We ran PET-OMAD-S (machine-learned potential) on AlGa2In3Sb6 [Cm, No. 8] and found that its shear modulus (Hill average) is 21.47 GPa and its Young's modulus (Hill average) is 55.55 GPa. When AlMn3C [Pm-3m, No. 221] (ferromagnetic order) is calculated with TPSS (remark: doubtful: it includes the strain energy of another functional's geometry), the formation energy is -0.22 eV per atom. We ran WC on AlInCO [P3m1, No. 156] (under biaxial strain of -2.4% in the (0001) plane) (remark: doubtful: the average over energy may be far from the value at the Fermi level itself, and can even change the other way) and found that its density of states within about 0.2 eV of the Fermi level is 0.146 states/eV per atom. When Al2CuNi [P4/mmm, No. 123] is calculated with PW91, the density of states within about 0.2 eV of the Fermi level is 0.225 states/eV per atom and the mean Fermi velocity is 9.306 10⁵ m/s.